Simulation summary

| Compound | Case | Functional | Remark | Result |
|---|---|---|---|---|
| Ga in place of one Si atom 6.1 Å below the Si-terminated CoSi2(111) surface | - | rev-vdW-DF2 | this method missed its lab check on pure metals; the thin clean slab is slightly more stable with its upper planes slid | substitution energy E_sub with GaH3 gas minus 3/2 H2 as the Ga reservoir and solid Si as the Si reservoir -0.86 eV |
| single antimony atom substituted into the rhodium lattice 2.2 Å beneath the (111) face | - | RPBE on rescaled rev-vdW-DF2 geometries | the same calculation in rev-vdW-DF2 missed its lab check on pure metals | substitution energy E_sub with SbH3 gas minus 3/2 H2 as the Sb reservoir and solid Rh as the Rh reservoir -1.51 eV; impurity segregation energy, E(this site) − E(same site type 4.3 Å deep) -0.22 eV |
| Al at an Cu site in a-Cu50Zr50 | sample mean, one value per site | RPBE on r2SCAN geometries | not checked against measurements; a learned potential made the glass | substitution energy relative to bulk Al and bulk Cu -0.44 eV |
| single silver atom substituted into the iridium lattice 1.8 Å beneath the (100) face | - | r2SCAN+rVV10 on rescaled rev-vdW-DF2 geometries | the same calculation in rev-vdW-DF2 missed its lab check on pure metals; the real surface reconstructs, unlike this one | E_f(Ag_Ir) with respect to solid Ag and Ir 1.76 eV; impurity segregation energy, E(this site) − E(same site type 3.8 Å deep) 0.35 eV |
| substitutional S atom in the top layer of W(100) | S moves off-site on relaxation | rev-vdW-DF2 | this method missed its lab check on pure metals; metastable, as the impurity lies over 1 eV lower away from the site | reaction energy for substituting S for W, consuming H2S(g) and releasing H2(g) and W(s) -2.05 eV; impurity segregation energy, E(this site) − E(same site type 4.6 Å deep) -4.67 eV |
| Zn substituting for one Al atom at a depth of 4.0 Å in Al-terminated Al3Ta(110) | - | BEEF-vdW on rescaled rev-vdW-DF2 geometries | the same calculation in rev-vdW-DF2 missed its lab check on pure metals | E_f(Zn_Al) with respect to solid Zn and Al 0.38 eV |
| single oxygen atom substituted into the niobium lattice 4.6 Å beneath the (110) face | O moves off-site on relaxation | BEEF-vdW on rescaled rev-vdW-DF2 geometries | the same calculation in rev-vdW-DF2 missed its lab check on pure metals | reaction energy for substituting O for Nb, consuming H2O(g) and releasing H2(g) and Nb(s) 0.58 eV |
| Ir at an Ni site in a-Ni55W45 | sample mean, one value per site | PBEsol on r2SCAN geometries | not checked against measurements; a learned potential made the glass | substitution energy relative to bulk Ir and bulk Ni -0.11 eV |